Calculated properties

Crystal  System  Functional  Remark  Result
the reaction SiF2I2* → SiF2I* + I* on Mo/Si-terminated tetragonal MoSi2(110)  -  rev-vdW-DF2  -  Si-I distance in the transition state (breaking bond) 3.31 Å; magnitude of the transition state's imaginary frequency (rigid slab) 29 cm-1; net Bader charge on the adsorbate in the transition state -0.68 e; zero-point correction to the forward barrier 0.00 eV
decomposition of chemisorbed or physisorbed SiIOCH(CH3)2 to surface-bound SiOCH(CH3)2 and I on Si/Ti-terminated Ti5Si3(0001)  -  rev-vdW-DF2  the program warned about an electronic state  Si-I distance in the transition state (breaking bond) 3.35 Å; magnitude of the transition state's imaginary frequency (rigid slab) 18 cm-1; net Bader charge on the adsorbate in the transition state -0.87 e; zero-point correction to the forward barrier -0.02 eV
decomposition of chemisorbed or physisorbed SiClI to surface-bound SiCl and I on Co/Si-terminated CoSi2(110)  -  rev-vdW-DF2  -  Si-I distance in the transition state (breaking bond) 3.34 Å; magnitude of the transition state's imaginary frequency (rigid slab) 39 cm-1; net Bader charge on the adsorbate in the transition state -0.31 e; zero-point correction to the forward barrier -0.01 eV
SiH2I2(ads) → SiH2I(ads) + I(ads) on Si-terminated tetragonal WSi2(112), N(CH3)2-precovered at 4.0 nm⁻²  supercell area of 1.24 nm²  rev-vdW-DF2  the barrier may be too high, as the path starts above the reactants' lowest state; the saddle has no imaginary mode on a rigid slab; the layer rearranges into a higher form than its reference, and a lower one may exist  Si-I distance in the transition state (breaking bond) 2.81 Å; net Bader charge on the adsorbate in the transition state -0.43 e; zero-point correction to the forward barrier -0.04 eV
cleavage of iodine from surface-bound SiFI2, with SiFI and I both staying adsorbed, on Mo5Si3(110) terminated by silicon  -  rev-vdW-DF2  further bonds break past the saddle  Si-I distance in the transition state (breaking bond) 3.10 Å; magnitude of the transition state's imaginary frequency (rigid slab) 57 cm-1; net Bader charge on the adsorbate in the transition state -0.50 e; zero-point correction to the forward barrier -0.01 eV